We ran RPBE on Zr_1 on Cu(110) (remark: the same calculation in r2SCAN+rVV10 missed its lab check on barriers; the adatom is metastable, as it's lower once it enters or rearranges the surface) and found that its lowest hopping diffusion barrier is 0.033 eV, its ΔE_hop, second easiest direction is 1.749 eV and its barrier for replacement of a surface-layer atom by the adatom (exchange process) is 0.022 eV.
When an isolated Bi atom on pristine W2N(001) (tetragonal, prototype β-Mo2N) is calculated with r2SCAN+rVV10 (remark: this method missed its lab check on barriers; the slab's magnetism may be an artefact; the surface is metastable, as it has a lower form), the lowest hopping diffusion barrier is 1.576 eV.
When an isolated Ta adatom on the bare GaN(10-10) surface is calculated with rev-vdW-DF2 (remark: the same calculation in r2SCAN+rVV10 missed its lab check on barriers; the adatom is metastable, as it's lower once it enters or rearranges the surface; it may sink or react before it hops; assumes that the spin changes freely along the path), the lowest hopping diffusion barrier is 1.967 eV and the ΔE_hop, second easiest direction is 4.637 eV.
We ran GGA-PBEsol on a single Ag adatom on Ti(0001) under 1.5% of biaxial compression (remark: not checked against measurements; the program warned about an electronic state) and found that its lowest hopping diffusion barrier is 0.037 eV.
We ran r2SCAN+rVV10 on atomic F on a single PtSe2 sheet (1T polytype, isolated adatom) (remark: this method missed its lab check on barriers; may depend on the cell and k-mesh) and found that its lowest hopping diffusion barrier is 0.379 eV.
We ran RPBE on Sn_1 on Ir(111) (remark: the same calculation in r2SCAN+rVV10 missed its lab check on barriers) and found that its lowest hopping diffusion barrier is 0.106 eV.
When Re_1 on Au(100) is calculated with RPBE (remark: the same calculation in r2SCAN+rVV10 missed its lab check on barriers; the adatom is metastable, as it's lower once it enters or rearranges the surface; it may sink or react before it hops), the lowest hopping diffusion barrier is 1.090 eV and the barrier for replacement of a surface-layer atom by the adatom (exchange process) is 0.008 eV.
We ran GGA-PBEsol on an isolated W adatom on Ru(0001) with 25% Cr in the top layer (remark: not checked against measurements; the added element's arrangement is assumed) and found that its lowest hopping diffusion barrier is 0.784 eV.
When a single S adatom on Nb(110) is calculated with RPBE (remark: the same calculation in r2SCAN+rVV10 missed its lab check on barriers), the lowest hopping diffusion barrier is 0.567 eV.
We ran r2SCAN+rVV10 on a single Au adatom on Ta(110) with both in-plane lattice constants reduced by 3% (remark: not checked against measurements) and found that its lowest hopping diffusion barrier is 0.421 eV.
When Mn_1 on Rh(100) is calculated with r2SCAN+rVV10 (remark: this method missed its lab check on barriers), the lowest hopping diffusion barrier is 0.641 eV.
When a lone Cu atom adsorbed on Ni(111) with both in-plane lattice constants expanded by 1.5% is calculated with r2SCAN+rVV10 (remark: not checked against measurements), the lowest hopping diffusion barrier is 0.093 eV.
We ran r2SCAN+rVV10 on a single Hf adatom on θ-TaN(0001), with a full layer of NH in the places of the next N (remark: this method missed its lab check on barriers; it has partly or wholly broken a bond of the surface; the program warned about an electronic state; the slab's magnetism may be an artefact; an idealized termination) and found that its lowest hopping diffusion barrier is 1.783 eV.
We ran r2SCAN+rVV10 on a single Ta adatom on monolayer WSe2 (remark: this method missed its lab check on barriers; the adatom is metastable, as it's lower once it enters or rearranges the surface; it may sink or react before it hops) and found that its lowest hopping diffusion barrier is 0.633 eV.
We ran GGA-PBEsol on atomic O on a single HfS2 sheet (1T polytype, isolated adatom) (remark: the same calculation in r2SCAN+rVV10 missed its lab check on barriers; the adatom is metastable, as it's lower once it enters or rearranges the surface; it may sink or react before it hops) and found that its lowest hopping diffusion barrier is 1.423 eV.
We ran r2SCAN+rVV10 on an isolated Re adatom on the bare AlN(10-10) surface (remark: this method missed its lab check on barriers; assumes that the spin changes freely along the path; functionals disagree on its spin) and found that its lowest hopping diffusion barrier is 0.249 eV and its ΔE_hop, second easiest direction is 1.441 eV.
We ran GGA-PBEsol on an isolated Au atom on F–Si(111) with one F bonded to every outermost Si atom (remark: the same calculation in r2SCAN+rVV10 missed its lab check on barriers; the adatom is metastable, as it's lower once it enters or rearranges the surface; it may sink or react before it hops; an idealized termination) and found that its lowest hopping diffusion barrier is 0.243 eV.
When Cr_1 on Os(0001) is calculated with RPBE (remark: the same calculation in r2SCAN+rVV10 missed its lab check on barriers; functionals disagree on its spin), the lowest hopping diffusion barrier is 0.247 eV.
When a single Ti adatom on Al(111) under 3% of biaxial tension is calculated with GGA-PBEsol (remark: not checked against measurements), the lowest hopping diffusion barrier is 0.212 eV and the barrier for replacement of a surface-layer atom by the adatom (exchange process) is 0.258 eV.
When Sb_1 on Mo(211) is calculated with RPBE (remark: the same calculation in r2SCAN+rVV10 missed its lab check on barriers), the lowest hopping diffusion barrier is 0.442 eV, the ΔE_hop, second easiest direction is 1.324 eV and the barrier for replacement of a surface-layer atom by the adatom (exchange process) is 1.527 eV.
We ran RPBE on a single Cr adatom on bare RuAl(110) (remark: the same calculation in r2SCAN+rVV10 missed its lab check on barriers) and found that its lowest hopping diffusion barrier is 0.633 eV.
When a single Pt adatom on Ag(111) with both in-plane lattice constants reduced by 3% is calculated with GGA-PBEsol (remark: not checked against measurements), the lowest hopping diffusion barrier is 0.040 eV.
We ran GGA-PBEsol on Ir_1 on Re(0001) (remark: the same calculation in r2SCAN+rVV10 missed its lab check on barriers) and found that its lowest hopping diffusion barrier is 0.722 eV.
When a single Al adatom on the bare W termination of WC(0001) is calculated with RPBE (remark: the same calculation in r2SCAN+rVV10 missed its lab check on barriers), the lowest hopping diffusion barrier is 0.130 eV.
We ran r2SCAN+rVV10 on a single Pd adatom on a bare wurtzite ZnO (10-10) slab (remark: this method missed its lab check on barriers) and found that its lowest hopping diffusion barrier is 0.312 eV and its ΔE_hop, second easiest direction is 0.556 eV.
When an isolated Pd adatom on the bare ZrN(100) surface is calculated with rev-vdW-DF2 (remark: the same calculation in r2SCAN+rVV10 missed its lab check on barriers; the program warned about an electronic state), the lowest hopping diffusion barrier is 0.153 eV.
We ran GGA-PBEsol on a single Al adatom on W(110) with both in-plane lattice constants reduced by 3% (remark: not checked against measurements) and found that its lowest hopping diffusion barrier is 0.522 eV.
We ran RPBE on a single Hf adatom on bare CoSi2(111), ending in a Si-Co-Si trilayer (remark: the same calculation in r2SCAN+rVV10 missed its lab check on barriers) and found that its lowest hopping diffusion barrier is 1.585 eV.
When a single Cu adatom on Pt(100) is calculated with r2SCAN+rVV10 (remark: this method missed its lab check on barriers), the lowest hopping diffusion barrier is 0.829 eV and the barrier for replacement of a surface-layer atom by the adatom (exchange process) is 0.796 eV.
When an isolated Cr adatom on the bare InP(110) surface is calculated with rev-vdW-DF2 (remark: the same calculation in r2SCAN+rVV10 missed its lab check on barriers; the adatom is metastable, as it's lower once it enters or rearranges the surface; it may sink or react before it hops; it lies within the top layers, so is no ordinary adatom), the lowest hopping diffusion barrier is 0.396 eV.
We ran RPBE on an isolated Mg adatom on the bare NiAl(110) surface (remark: the same calculation in r2SCAN+rVV10 missed its lab check on barriers) and found that its lowest hopping diffusion barrier is 0.247 eV and its ΔE_hop, second easiest direction is 0.459 eV.
We ran rev-vdW-DF2 on one Mo atom adsorbed on the (111) face of TiN terminated by NH in place of every atom of the next N plane (remark: the same calculation in r2SCAN+rVV10 missed its lab check on barriers; the search for paths was incomplete; the adatom is metastable, as it's lower once it enters or rearranges the surface; it may sink or react before it hops; it has partly or wholly broken a bond of the surface; an idealized termination) and found that its lowest hopping diffusion barrier is 1.507 eV.